Calculated properties

β-Si3N4 (P63/m), interstitial Ag, in its lowest form at each charge by DFT (r2SCAN) (remark: not checked against measurements) → relaxation volume of the defect with charge -1, electron chemical potential at the VBM 5.5 Å^3, relaxation volume at charge -1, Fermi level at the bottom of the conduction band 3.2 Å^3, sensitivity of the defect formation energy to biaxial tensile strain in the (001) plane, charge state -1, electron chemical potential at the VBM -153 meV/%, minimum ∂E_form/∂ε over orientations, uniaxial tension along [100] with lateral relaxation, charge state -1, Fermi level at Ev -95 meV/%, upper limit over orientations of the formation energy vs. tensile strain slope, uniaxial stress along [100], charge -1, Fermi energy at the valence band edge -14 meV/%